Within HSE06, N_O defect near the interface between amorphous SiO2 and the amorphous InGaZnO4 beneath it (5.5 Å into the amorphous SiO2 from interface 1, at a site bonded to 2 Si) (remark: one site in one model; a metastable level; this method missed its lab check) is found to have a defect level (+1/0) above EV of a-InGaZnO4 of 1.12 eV, a conduction band minimum of amorphous InGaZnO4 minus the (+1/0) charge transition level of 1.50 eV, a defect level (+1/0) above EV of a-SiO2 of 1.87 eV and a conduction band minimum of amorphous SiO2 minus the (+1/0) charge transition level of 5.60 eV.
oxygen vacancy with incorporated hydrogen near the interface between amorphous HfO2 and the amorphous InGaZnO4 beneath it (2.0 Å into the amorphous InGaZnO4 from interface 2) was studied in TASK (remark: one site in one model; the glass itself may hold the carrier; the passivant doesn't stay bonded at the defect; includes a wider rearrangement of the stack; its depth differs with its charge; the same calculation in HSE06 missed its lab check), where its defect level (+3/+1) above EV of a-InGaZnO4 equals 2.05 eV.